Computed values

cristobalite-type BAsO4 by r2SCAN's bands fitted to HSE06's (with spin-orbit coupling) -> band gap used in the calculation (HSE06 with spin-orbit coupling) 6.83 eV
AgZnInSe3 in Cm, #8 by r2SCAN's bands fitted to HSE06's (with spin-orbit coupling) -> band gap used in the calculation (HSE06 with spin-orbit coupling) 0.93 eV
Ag2MgSnSe4 in P-42m, #111 by r2SCAN's bands fitted to HSE06's (with spin-orbit coupling) -> band gap used in the calculation (HSE06 with spin-orbit coupling) 0.85 eV
chalcopyrite AgGaSe2 in I-42d, #122 by r2SCAN's bands fitted to HSE06's (with spin-orbit coupling) -> band gap used in the calculation (HSE06 with spin-orbit coupling) 1.41 eV
Cd4ZnSe5 in I-4, temperature: 900, bands: hse06, carriers: electrons, doping: 19 by r2SCAN's bands fitted to HSE06's (with spin-orbit coupling) -> band gap used in the calculation (HSE06 with spin-orbit coupling) 1.53 eV
Ag2MgGeS4 in Pc, #7, temperature: 900, bands: hse06, carriers: electrons, doping: 19 by r2SCAN's bands fitted to HSE06's (with spin-orbit coupling) -> band gap used in the calculation (HSE06 with spin-orbit coupling) 2.56 eV
chalcopyrite ZnSiP2 in I-42d, #122 by r2SCAN's bands fitted to HSE06's (with spin-orbit coupling) -> band gap used in the calculation (HSE06 with spin-orbit coupling) 1.98 eV
CuGaTeS in I212121, temperature: 600, bands: hse06, carriers: holes, doping: 19 by r2SCAN's bands fitted to HSE06's (with spin-orbit coupling) -> band gap used in the calculation (HSE06 with spin-orbit coupling) 1.22 eV